Simulation summary

Within r²SCAN molecular dynamics, one impact of a neutral 15 eV Ar atom on clean Si(100) (p(2×2), buckled dimers) (incident along the normal, aimed at a point 0.1 Å from the middle of the widest gap between the top atoms, on a line that passes 2.00 Å from Si 1.4 Å below the top and 0.10 Å from Si 2.7 Å below the top, slab at 0 K, depths below the host's highest atom, negative above it) (remark: one trajectory, not a mean) is found to have an E_kin of the projectile at 1.3 fs of 15.03 eV, an E_kin of the projectile at 8.9 fs of 14.98 eV, an E_kin of the projectile at 16.6 fs of 14.70 eV, an E_kin of the projectile at 24.4 fs of 13.59 eV, an E_kin of the projectile at 32.8 fs of 10.21 eV and an E_kin of the projectile at 46.5 fs of 2.66 eV. Within LAK on r²SCAN geometries, a Ga atom (bonded to 5 O; 2.14 Å from the defect) at an O vacancy holding one H (charge +1; as H on metal; the missing O was bonded to 3 Ga; nearest metals Ga at 1.6 Å, Ga at 2.1 Å, Ga at 2.7 Å, Ga at 2.8 Å and In at 3.3 Å) in amorphous InGaZnO4 cooled from the melt at 3 K/ps (remark: such values missed their lab check; a learned potential made the glass; includes a lasting rearrangement of the glass) is found to have a ⁷¹Ga quadrupole coupling constant (C_Q) of -24.1 MHz. Within r²SCAN+rVV10//rev-vdW-DF2, surface-bound CH3CH(CH3)OH on silicon-terminated C54-TiSi2(111) (remark: the same calculation in rev-vdW-DF2 missed its lab check) is found to have an E_ads (negative if bound) of -0.58 eV and an E_f [CH4(g)/H2O(g)/H2(g) reference] of 1.80 eV. A vacant N site in sinoite (Si2N2O) (charge -2, spin 1/2, about C1 symmetry, nucleus: Si with 1 O at 1.68 Å, 2 N at 1.78 to 1.82 Å and 1 Si at 2.36 Å, 2.36 Å from the atom with the most spin) was studied in DFT-HSE06 (remark: the isotropic part lacks core polarization), where its smallest-magnitude principal value of the ²⁹Si hyperfine tensor equals -19.3 MHz, its median-magnitude eigenvalue of A(²⁹Si) equals -24.3 MHz and its largest-magnitude principal component of A(²⁹Si) equals -49.4 MHz. Within one-shot HSE06 on r²SCAN+rVV10 orbitals and geometries, a free-standing (110) film of 3 cation layers cut from non-polar orthorhombic (Pbcn) HfO2 (indexed on a 4.9 × 5.7 × 5.2 Å cell, bare) (remark: not checked against measurements; the k-mesh can miss a band edge) is found to have a mean ionization potential (IP) of the top and bottom surfaces of 7.58 eV, an electron affinity referenced to the mean vacuum level of the two surfaces of 1.56 eV and a calculated band gap (counting any surface states) of 6.0 eV. Within transition-state theory on r²SCAN+rVV10, the reaction C5H13O2Si* → C3H7* + C2H6O2Si* at a full inhibitor layer of trimethoxy(propyl)silane (bound by Si(nPr)(OMe)3 → SiC5H13O2* + CH2O* + ½ H2; 2.0 per nm²) on bare W(110) (1.48 nm² cell) (remark: this method missed its lab check on layers' densities and losses; an unconfirmed saddle; the products may lie far above their lowest places; with estimated vibrations) is found to have a log10 of the back-reaction rate constant in s⁻¹ at 250 °C of 10.6. Within r²SCAN+rVV10, the etch step (*Ge)SiF3 + HF(g) → *GeH + SiF4(g) (HF breaking the last Si-Ge back bond; once the site has reacted with 2 F2) on Si0.5Ge0.5(100)-(2×1), with one F on each dimer atom (at a site where one Si atom starts bonded to F at 1.56, F at 1.59, F at 1.59, Ge at 2.36 Å, 1.22 nm² cell) (remark: not checked against measurements; one random arrangement of the alloy; other bonds change too) is found to have a net reaction energy including product desorption, relative to the separated reactants of -1.14 eV, a ΔE from separated reactants to adsorbed products, prior to desorption of -1.66 eV and an E_des(product) of 0.53 eV. Within r²SCAN ΔSCF on r²SCAN+rVV10 geometries, a Cl atom (in Cl3Hf; bonded to Hf) of the adsorbed product of the step HfCl4 → HfCl3* + Cl* on bare r-SnO2(110) (rutile phase) (surface coverage 0.78 nm⁻²) (remark: not checked against measurements; the product may have lower forms) is found to have a Cl 2p3/2 CLS vs. Hf-bonded Cl in gas-phase HfCl4 of -0.96 eV, a Cl 2p3/2 BE shift, initial-state part (reference: Cl bonded to Hf in gas-phase HfCl4) of 0.11 eV and a final-state effect on the Cl 2p3/2 core-electron binding energy shift from Cl bonded to Hf in gaseous HfCl4 of -1.07 eV. the gas-phase reaction ScCp2(NHtBu) → ScCp2 + NHtBu was studied in CCSD(T)//PBE0-D3(BJ) (remark: not checked against measurements), where its bond dissociation enthalpy, ΔH_298 equals 369.2 kJ/mol. Within rev-vdW-DF2//r²SCAN+rVV10, the reaction N-SiH3* + NH2 → N-SiH2* + NH3 (hydrogen abstraction by a radical; following N-H* + SiH3(NiPr2) → N-SiH3* + HNiPr2; the grafted Si is bonded to one NH of the surface) on β-Si3N4(0001) slab with 6.0 NH2 and 6.0 NH surface sites per nm² (in-plane supercell area of 1.50 nm²) (remark: not checked against measurements) is found to have an Ea (from the adsorbed state) of -0.06 eV, a TS energy relative to isolated reactants of -0.25 eV, an activation barrier for the reverse reaction, starting from the adsorbed products of 0.96 eV and an overall ΔE‡ including the desorption step (greatest rise from any state to any that follows it) of 0.19 eV. Within r²SCAN+rVV10, a Mg atom (bonded to 3 C, and to Co and Si of the surface) of intact adsorbed MgCp2 on bare CoSi2(111), ending in a Si-Co-Si trilayer (coverage 0.91 per nm²) (remark: partly dissociated, with a bond stretched by over 18%) is found to have a distance from Mg to its nearest bonded C neighbour of 2.37 Å, a longest Mg-C bond distance of 2.43 Å, a Mg–Co bond length to the surface of 2.52 Å, a Mg–Si bond length to the surface of 2.86 Å and a vertical offset Δz from the highest non-H atom of the pre-adsorption surface of 1.9 Å. H interstitial in 3:1:1 (In:Ga:Zn) amorphous In-Ga-Zn oxide was studied in DFT-HSE06 (remark: a learned potential made the glass; not checked against measurements; the RPA puts such levels lower in energy; some of its traps are shallow in r2SCAN, and may ionise in a larger cell), where its standard deviation over samples of the +1/-1 transition level, between each charge's most stable site equals 0.13 eV. The complex formed by an Al-on-Ga substitution and a vacant Ga site in wurtzite GaN (charge -3, atom: Ga with 4 N at 1.85 to 1.99 Å, 3.1 Å from the defect) was studied in PBEsol ΔSCF on r²SCAN geometries (remark: such values missed their lab check, which had only other elements), where its Ga 2p core-level shift relative to the perfect crystal equals -1.38 eV. Within LAK, F on O's site in a stack of amorphous HfO2 between W(110) electrodes with 6.2 more O per nm² (9.5 Å from the electrode's outer plane at interface 1, in the amorphous HfO2, at a site bonded to 4 Hf, 8.8×10¹³ per cm²) (remark: one site in one model) is found to have a Bader charge transfer from defect to electrode, in electrons gained by the electrode of 0.43 and a qB(F), the net Bader charge of -0.82 e. Within RPBE//rev-vdW-DF2, the reaction (Cp)* → cyclo[CCHCHCHCH]* + H* on Mo(321) (remark: not checked against measurements) is found to have a reaction energy relative to isolated adsorbed species, without coadsorbate interactions of -0.28 eV. Within DFT-r2SCAN, an O atom (bonded to 1 In and 2 Zn; 3.65 Å from the defect) at an O vacancy holding one H (charge -1; as H on metal; the missing O was bonded to 3 In and 1 Zn; nearest metals Zn at 1.8 Å, In at 1.8 Å, In at 2.2 Å, Zn at 2.9 Å and In at 3.2 Å) in In-Zn-O in the amorphous phase (In:Zn at. ratio 2:1) (remark: not checked against measurements; a learned potential made the glass; it may ionize in a larger cell; metals trap two of the electrons, and in HSE06 such forms are almost never as stable as charge +1; without the cell's charged background, about 0.2 eV higher per unit of positive charge; with the core hole its sign may differ) is found to have an initial-state O 1s binding energy relative to the average for oxygen in the defect-free film of -0.86 eV and a defect-induced initial-state shift in the O 1s binding energy of the same atom of -0.29 eV.